Simulation summary

With evGW@r²SCAN, we obtain for Sc2InAlN4 (Pm) (+1.5% biaxial strain in the (010) plane) a theoretical band gap Eg of 3.08 eV.
With PBEsol, we obtain for Ti2Pt2Au2InAl (P-4m2) a theoretical band gap Eg of 0.00 eV.
With HSE06, we obtain for TiIr (No. 65) a theoretical band gap Eg of 0.00 eV. In the lab, TiIr (phase not stated) shows a band gap of 0 eV (a metal, no gap).
Calculations on K2PdSe2 (No. 71) with GW (G0W0 from r²SCAN) yield a theoretical band gap Eg of 2.09 eV.
With HSE06, we obtain for PdNi2Al (No. 123) (P = 7.5 GPa) a theoretical band gap Eg of 0.00 eV.
With r2SCAN, we obtain for ZrAl3-type Pd3In (No. 139) (ε_biax = -2% in the (100) plane) a theoretical band gap Eg of 0.00 eV.
Calculations on Ag2HgGeTe4 (No. 82) (ε_biax = +1.5% in the (001) plane) with HSE06 yield a theoretical band gap Eg of 0.54 eV.
With CAM-B3LYP, we obtain for CsK2BiF6 (No. 146) (P = 6 GPa) a theoretical band gap Eg of 9.34 eV.